DFT-PBEsol predicts that the (11$\bar{2}$0) facet of Sn$_2$SSe (No. 166) (6.2 Å film) has an avg. NN distance r$_{NN}$ of 2.793 Å, an extent of the slab's atomic coordinates along the surface normal of 3.954 Å and a min. internuclear distance of 2.712 Å.